Computed values

Pb5Se3Te2 in C2/m, -0.8% biaxial strain in the (0001) plane; PET-OMat-S (machine-learned potential); E(ε) − E(0) 0.701 meV per atom; avg. in-plane stress (+ = tension) -0.426 GPa